Formula	Symmetry	System	Method	Remark	Result
wet-etch step in which liquid water breaks the Si-H bond of the silicon model cluster Si(SiH₃)₂F-H	-	microsolvated by 3 additional waters, in pure water, associative channel	ωB97M-V/C-PCM//B3LYP-D4	this method missed its lab check; the change with temperature is unreliable	log10 of the Eyring rate per bond in s⁻¹ (80 °C, in pure water) -0.6; log10 of the Eyring rate per bond in s⁻¹ (160 °C, in pure water) 0.5
zinc-blende SiGe	F-43m	vacancy of Ge, an ordered alloy, charge -1, spin 1/2, about Cs symmetry, nucleus: Si with 4 Ge at 2.40 to 2.43 Å, 7.52 Å from the atom with the most spin	HSE	a lower, rearranged state exists; the state is in doubt; the ground state is unsure	net spin on the atom (in its Voronoi cell) 0.034 electrons; net s spin on the atom (in its PAW sphere) 0.003 electrons; net p spin on the atom (in its PAW sphere) 0.013 electrons; net d spin on the atom (in its PAW sphere) 0.001 electrons
amorphous Si₃N₄, surface groups: 4.3 NH₂/nm² + 4.3 NH/nm²	-	reaction [C11H19O2]* + Ru(EtCp)2 → EtCp* + [C11H19O2]Ru(EtCp) (Ru(EtCp)2 = bis(ethylcyclopentadienyl)ruthenium) at a full inhibitor layer of 2,2,6,6-tetramethyl-3,5-heptanedione (enol) (bound by Hthd + NH2* → C11H19O2* + NH3; 1.7 per nm²), less one molecule per cell,, lateral cell area: 1.16 nm²	r2SCAN+rVV10	not checked against measurements; crowded by its periodic images; from a constrained structure, not a true saddle; its edge-sharing tetrahedra may be unusually reactive; one patch of a glass that a learned potential made; the reference layer relaxed to a lower form; the slab has a lower form	activation barrier (from the adsorbed state) 7.55 eV
formation of [Cu(CHO₂)(H₂O)₅]⁺ from [Cu(H₂O)₆]²⁺ and CHO₂⁻ with release of H₂O in aqueous solution	-	ligand, in any protonation state: formate	ωB97M-V/SMD//B3LYP-D4 with 12 explicit outer waters	this method missed its lab check; the method's mean absolute error on like measurements is 1.8 log units	log10 of the binding constant at 25 °C 2.8; standard Gibbs energy of reaction at 25 °C -16.0 kJ/mol
a-InGaZnO₄	-	H atom (neighbours Zn at 1.72 Å (which has 4 O), Ga at 1.74 Å (4 O); nearest O at 2.67 and 2.70 Å) at an O vacancy holding one H (charge -1; as H on metal; the missing O was bonded to 2 Ga and 1 Zn; nearest metals Ga at 1.9 Å, Zn at 2.1 Å, Ga at 2.7 Å, Ga at 3.1 Å and Zn at 3.4 Å)	HSE06 on r2SCAN geometries	such values missed their lab check, which had only other elements; a learned potential made the glass; it may ionize in a larger cell; metals trap two of the electrons, and in HSE06 such forms are almost never as stable as charge +1	quadrupole coupling C_Q of ²H 0.082 MHz; field-gradient asymmetry η 0.04
CH₃NHCCH₂ adsorbate on Co(0001)	-	-	optB88-vdW//rev-vdW-DF2	the same calculation in rev-vdW-DF2 missed its lab check	formation energy (against CH4(g), NH3(g) and H2(g)) 2.67 eV
CH3CH(CH3)NC(CH3)N adsorbed on Al/Ni-terminated NiAl(110)	-	-	rev-vdW-DF2	-	net Bader charge on the adsorbate -1.40 e; work function change on adsorption (one adsorbate per 0.94 nm²) -1.10 eV; highest harmonic wavenumber of the adsorbate 3040 cm-1
the reaction Ru(CH3C(CH2)CHC(CH2)CH2)* → Ru* + CH3C(CH2)CHC(CH2)CH2* on Ru(10-15)	-	-	harmonic transition-state theory on optB88-vdW//rev-vdW-DF2	the same calculation in rev-vdW-DF2 missed its lab check on barriers; an earlier saddle may be higher; no saddle, and the path may rise further	log10 of the forward rate constant in s⁻¹ (200 °C) 6.5; log10 of the forward rate constant in s⁻¹ (300 °C) 7.5; log10 of the forward rate constant in s⁻¹ (400 °C) 8.3; log10 of the backward rate constant in s⁻¹ (300 °C, per site at unit coverages) 6.5
the gas-phase dissociative ionization e⁻ + NO → N + O⁺ + 2 e⁻	-	-	CCSD(T)//ωB97X-D3(BJ)	not checked against measurements	thermochemical threshold energy at 0 K 19.85 eV
saddle point for H migration into the Ni/Si-terminated (010) surface of NiSi	-	axes b < a < c, 1.7 H atoms/nm², between its most stable site on the surface and that up to 2.15 Å deep	rev-vdW-DF2	-	largest displacement of a host atom 0.42 Å; strain energy of the host lattice 0.32 eV
a-SiO₂ on a-InGaZnO₄ (model 2)	-	Ga atom (bonded to 4 O at 1.78 to 1.88 Å; 2.3 Å into the amorphous InGaZnO4 from the interface) in a stack	HSE06 ΔSCF	atoms' shifts narrowly missed their lab check; one small model of the interface	core-level Ga 2p binding-energy shift (relative to the mean line inside the amorphous InGaZnO4) -0.07 eV
monoclinic HfO₂	P2₁/c	Nᵢ defect, defect charge +2, C1 point symmetry	r²SCAN	-	mean distance from N to 2 O neighbours (for the defect's N) 1.372 Å; net spin moment 1 μB